Computed values

| Compound | Symmetry | Theory | Bulk resistivity at room temperature [μΩ cm] |
|---|---|---|---|
| CoNi2Si6 | Immm | PBEsol | 6.9 |